Simulation summary

HSE06 gives Ir (I4/mmm, tetragonal) a density of states within about 0.2 eV of the Fermi level of 0.708 states/eV per atom and a mean Fermi velocity of 10.06 10⁵ m/s. r2SCAN gives LaYMn2Co2P4 (C222, orthorhombic) a density of states within about 0.2 eV of the Fermi level of 0.511 states/eV per atom.